When Al7 Au2 Ca3 in R-3m, rhombohedral is calculated with r2SCAN, the mean Bader basin volume V_Bader of Ca is 14.4 Å^3, the mean Bader basin volume V_Bader of Au is 30.5 Å^3 and the mean Bader basin volume V_Bader of Al is 19.5 Å^3.
When Pt1 Se5 Y6 in C2/m, monoclinic is calculated with r2SCAN, the mean Bader basin volume V_Bader of Y is 15.9 Å^3, the mean Bader basin volume V_Bader of Pt is 37.2 Å^3 and the mean Bader basin volume V_Bader of Se is 32.4 Å^3.
When Ir3 La2 Ni1 Si4 in P-4m2, tetragonal is calculated with r2SCAN, the mean Bader basin volume V_Bader of La is 19.4 Å^3, the mean Bader basin volume V_Bader of Ni is 14.0 Å^3, the mean Bader basin volume V_Bader of Ir is 23.7 Å^3 and the mean Bader basin volume V_Bader of Si is 12.5 Å^3.
We ran r2SCAN on Al2 O3 in C2/m, monoclinic and found that its mean Bader basin volume V_Bader of Al is 3.3 Å^3 and its mean Bader basin volume V_Bader of O is 13.1 Å^3.
We ran r2SCAN on In4 Rh5 V1 in P4/mmm, tetragonal and found that its mean Bader basin volume V_Bader of V is 9.6 Å^3, its mean Bader basin volume V_Bader of Rh is 18.0 Å^3 and its mean Bader basin volume V_Bader of In is 15.0 Å^3.
We ran r2SCAN on Fe1 Nb4 Si1 in I422, tetragonal and found that its mean Bader basin volume V_Bader of Nb is 16.4 Å^3, its mean Bader basin volume V_Bader of Fe is 14.6 Å^3 and its mean Bader basin volume V_Bader of Si is 17.0 Å^3.
When Nb6NiCu in I4/mmm is calculated with r2SCAN, the mean Bader basin volume V_Bader of Nb is 16.6 Å^3, the mean Bader basin volume V_Bader of Ni is 16.0 Å^3 and the mean Bader basin volume V_Bader of Cu is 15.3 Å^3.
When B1 Cl2 K1 O3 Zn2 in R32, rhombohedral is calculated with r2SCAN, the mean Bader basin volume V_Bader of K is 22.6 Å^3, the mean Bader basin volume V_Bader of Zn is 11.4 Å^3, the mean Bader basin volume V_Bader of B is 1.7 Å^3, the mean Bader basin volume V_Bader of O is 16.7 Å^3 and the mean Bader basin volume V_Bader of Cl is 37.3 Å^3.
When Al1 B1 O4 Sr1 in Pccn, orthorhombic is calculated with r2SCAN, the mean Bader basin volume V_Bader of Sr is 17.1 Å^3, the mean Bader basin volume V_Bader of Al is 3.5 Å^3, the mean Bader basin volume V_Bader of B is 1.7 Å^3 and the mean Bader basin volume V_Bader of O is 17.8 Å^3.
When Ca2 Si1 Zn3 in Fmmm, orthorhombic is calculated with r2SCAN, the mean Bader basin volume V_Bader of Ca is 14.0 Å^3, the mean Bader basin volume V_Bader of Zn is 22.6 Å^3 and the mean Bader basin volume V_Bader of Si is 28.6 Å^3.
When Ba3 Cr1 Hf2 O9 in C2/m, monoclinic is calculated with r2SCAN+U, the mean Bader basin volume V_Bader of Ba is 21.2 Å^3, the mean Bader basin volume V_Bader of Cr is 7.0 Å^3, the mean Bader basin volume V_Bader of Hf is 9.8 Å^3 and the mean Bader basin volume V_Bader of O is 12.8 Å^3.
When Y4Ga2O9 in P21/c is calculated with r2SCAN, the mean Bader basin volume V_Bader of Y is 12.7 Å^3, the mean Bader basin volume V_Bader of Ga is 9.6 Å^3 and the mean Bader basin volume V_Bader of O is 15.6 Å^3.
When Fe2 Ir1 Rh6 in C2/m, monoclinic is calculated with r2SCAN, the mean Bader basin volume V_Bader of Fe is 10.2 Å^3, the mean Bader basin volume V_Bader of Rh is 14.4 Å^3 and the mean Bader basin volume V_Bader of Ir is 15.1 Å^3.
We ran r2SCAN on Ag1 Al3 Ba2 Zn4 in P-4m2, tetragonal and found that its mean Bader basin volume V_Bader of Ba is 26.6 Å^3, its mean Bader basin volume V_Bader of Ag is 23.7 Å^3, its mean Bader basin volume V_Bader of Zn is 23.0 Å^3 and its mean Bader basin volume V_Bader of Al is 19.5 Å^3.
When Ca6 Mg1 Pd2 in Immm, orthorhombic is calculated with r2SCAN, the mean Bader basin volume V_Bader of Ca is 19.9 Å^3, the mean Bader basin volume V_Bader of Mg is 56.9 Å^3 and the mean Bader basin volume V_Bader of Pd is 49.8 Å^3.
We ran r2SCAN on Ag1 Cu4 Yb1 in F-43m, cubic and found that its mean Bader basin volume V_Bader of Yb is 14.4 Å^3, its mean Bader basin volume V_Bader of Cu is 13.7 Å^3 and its mean Bader basin volume V_Bader of Ag is 19.0 Å^3.
When Cd1 Ga1 O5 Sb1 in C2/c, monoclinic is calculated with r2SCAN, the mean Bader basin volume V_Bader of Cd is 15.2 Å^3, the mean Bader basin volume V_Bader of Ga is 8.6 Å^3, the mean Bader basin volume V_Bader of Sb is 8.8 Å^3 and the mean Bader basin volume V_Bader of O is 13.5 Å^3.
When Si1 Ti3 in Cmcm, orthorhombic is calculated with r2SCAN, the mean Bader basin volume V_Bader of Ti is 13.0 Å^3 and the mean Bader basin volume V_Bader of Si is 23.2 Å^3.
We ran r2SCAN on Al1 Pt1 Zr1 in Pnma, orthorhombic and found that its mean Bader basin volume V_Bader of Zr is 14.1 Å^3, its mean Bader basin volume V_Bader of Pt is 31.8 Å^3 and its mean Bader basin volume V_Bader of Al is 7.2 Å^3.
When Ge1 Pd8 Pt2 in C2/m, monoclinic is calculated with r2SCAN, the mean Bader basin volume V_Bader of Pd is 14.6 Å^3, the mean Bader basin volume V_Bader of Pt is 16.7 Å^3 and the mean Bader basin volume V_Bader of Ge is 13.1 Å^3.
When panichiite ((NH4)2SnCl6) is calculated with r2SCAN+rVV10, the mean Bader basin volume V_Bader of N is 15.2 Å^3, the mean Bader basin volume V_Bader of H is 2.9 Å^3, the mean Bader basin volume V_Bader of Sn is 12.2 Å^3 and the mean Bader basin volume V_Bader of Cl is 29.7 Å^3.
When K2AgU3Se8 in Cm is calculated with r2SCAN+rVV10, the mean Bader basin volume V_Bader of K is 22.3 Å^3, the mean Bader basin volume V_Bader of Ag is 21.1 Å^3, the mean Bader basin volume V_Bader of U is 20.4 Å^3 and the mean Bader basin volume V_Bader of Se is 37.4 Å^3.
We ran r2SCAN on Al1 C1 Mn1 Y2 in P4/mmm, tetragonal and found that its mean Bader basin volume V_Bader of Y is 16.1 Å^3, its mean Bader basin volume V_Bader of Mn is 17.2 Å^3, its mean Bader basin volume V_Bader of Al is 32.0 Å^3 and its mean Bader basin volume V_Bader of C is 15.6 Å^3.
We ran r2SCAN on Be2 F6 Li1 Na1 in C2/c, monoclinic and found that its mean Bader basin volume V_Bader of Na is 7.8 Å^3, its mean Bader basin volume V_Bader of Li is 3.3 Å^3, its mean Bader basin volume V_Bader of Be is 1.3 Å^3 and its mean Bader basin volume V_Bader of F is 16.0 Å^3.
When marcasite-type MnSb2 in Pnnm, orthorhombic is calculated with r2SCAN, the mean Bader basin volume V_Bader of Mn is 13.8 Å^3 and the mean Bader basin volume V_Bader of Sb is 29.6 Å^3.
We ran r2SCAN on Au1 Nb1 Pd1 Zn1 in P4mm, tetragonal and found that its mean Bader basin volume V_Bader of Nb is 14.6 Å^3, its mean Bader basin volume V_Bader of Pd is 17.3 Å^3, its mean Bader basin volume V_Bader of Au is 19.5 Å^3 and its mean Bader basin volume V_Bader of Zn is 11.5 Å^3.
When La1 O4 Sr1 V1 in Cc, monoclinic is calculated with r2SCAN+U, the mean Bader basin volume V_Bader of Sr is 16.0 Å^3, the mean Bader basin volume V_Bader of La is 18.5 Å^3, the mean Bader basin volume V_Bader of V is 7.5 Å^3 and the mean Bader basin volume V_Bader of O is 13.3 Å^3.
When Ba1 H8 Mg2 Mn1 in P-3m1, trigonal is calculated with r2SCAN, the mean Bader basin volume V_Bader of Ba is 26.4 Å^3, the mean Bader basin volume V_Bader of Mg is 5.6 Å^3, the mean Bader basin volume V_Bader of Mn is 11.5 Å^3 and the mean Bader basin volume V_Bader of H is 9.7 Å^3.
We ran r2SCAN on NbPd14Ag in P4/mmm and found that its mean Bader basin volume V_Bader of Nb is 12.4 Å^3, its mean Bader basin volume V_Bader of Pd is 15.4 Å^3 and its mean Bader basin volume V_Bader of Ag is 14.6 Å^3.
When Ba1 Co1 P1 in P4/nmm, tetragonal is calculated with r2SCAN+rVV10, the mean Bader basin volume V_Bader of Ba is 38.1 Å^3, the mean Bader basin volume V_Bader of Co is 11.8 Å^3 and the mean Bader basin volume V_Bader of P is 23.4 Å^3.
When Cd2 Cl6 V1 in R-3, rhombohedral is calculated with r2SCAN+U+rVV10, the mean Bader basin volume V_Bader of Cd is 16.3 Å^3, the mean Bader basin volume V_Bader of V is 11.2 Å^3 and the mean Bader basin volume V_Bader of Cl is 28.2 Å^3.
When K1 Pr1 Te2 in R-3m, rhombohedral is calculated with r2SCAN+rVV10, the mean Bader basin volume V_Bader of K is 22.4 Å^3, the mean Bader basin volume V_Bader of Pr is 22.4 Å^3 and the mean Bader basin volume V_Bader of Te is 52.5 Å^3.